DFT results

[PBEsol ΔSCF on r²SCAN+rVV10 geometries] fluorinated α-Al2O3(1-102), with 8.2 terminal F and 8.2 bridging F per nm² (remark: its lab check passed, but had no case like this; the surface is metastable, as it has a lower form; its calibration, in a metal, may not carry over): Al 2p3/2 core-electron binding energy (CEBE) in the slab interior at ~6 Å depth, referred to vacuum and anchored to one measured line = 83.84 eV